First-principles data

With HSE06, we obtain for a (001) surface slab of AgSnMnTe<sub>3</sub> (about 9 Å thick, orientation given in the ordered crystal's axes, with selenium in place of the outermost tellurium) a largest single-site spin moment (m<sub>max</sub>) of 4.355 Bohr magnetons. With HISS, we obtain for a (110)-oriented Ta<sub>2</sub>VFe surface (space group Fm-3m, no. 225) (8.7 Å thick) a work function φ of 4.8 eV. Calculations on an isolated sheet of HfNbSn<sub>2</sub>S<sub>8</sub> (space group Pm, no. 6) (2-layer slab) with r2SCAN+SOC yield a N(E) within ~0.2 eV of E<sub>F</sub> of 0.352 states/eV per atom. With r2SCAN+D3(BJ), we obtain for In<sub>Nb</sub> (site 2 of 2) in niobium diselenide (NbSe<sub>2</sub>) (space group P6<sub>3</sub>/mmc, no. 194) (1 in every 12 substituted) an a-axis lattice constant of 3.503 Å, a lattice constant c of 25.08 Å, an average distance from the impurity site to the 6 nearest atoms of 2.764 Å and a volumetric strain based on volume per atom of 2.211 %. With HSE12s+SOC, we obtain for a (100)-oriented InTeS surface (space group Cmcm, no. 63) (7.8 Å thick) a work function φ of 5.3 eV. With r²SCAN, we obtain for Ca<sub>2</sub>Mg<sub>3</sub>Y (space group P4/mmm, no. 123) an a-axis lattice constant of 3.911 Å, a lattice constant c of 11.78 Å, a calculated density of 2.230 g/cc, a mean nearest-neighbour (NN) spacing of 3.374 Å and a shortest interatomic distance of 3.321 Å. Calculations on Zn<sub>Pt</sub> in L12 Pt<sub>3</sub>Ag (1 in every 24 substituted) with PBEsol yield a substitutional energy of -0.8 eV. Calculations on Sn<sub>As</sub> in arsenic trioxide (As<sub>2</sub>O<sub>3</sub>) (space group C2, no. 5) (1 in every 12 substituted) with rVV10 yield a M<sub>tot</sub> per cell of 1 Bohr magnetons and a largest single-site spin moment (m<sub>max</sub>) of 0.132 Bohr magnetons. Calculations on a (010)-oriented CdHg<sub>2</sub>Zn<sub>2</sub>Se<sub>5</sub> surface (space group Imm2, no. 44) (8.3 Å thick) with SCAN+rVV10 yield an IP of 5.6 eV. Calculations on a neutral Zn vacancy (site 3 of 5) in MgZn5S2Se4 (space group Cm) (24-atom cell) with rev-vdW-DF2 (remark: doubtful: the moment doesn't fit the electron count, so bands are partly filled on this k-mesh) yield a M<sub>tot</sub> per cell of 0.979 Bohr magnetons and a largest single-site spin moment (m<sub>max</sub>) of 0.147 Bohr magnetons. Calculations on a sheet of Ni5SiSe2 (space group I4/mmm) (1 layer) with HSE06+D3(BJ) yield a computed VBM–CBM gap of 0.0 eV. With HSE12s, we obtain for a (010)-oriented MgPd<sub>3</sub>P surface (space group P2<sub>1</sub>/m, no. 11) (7.8 Å thick) a work function φ of 4.6 eV.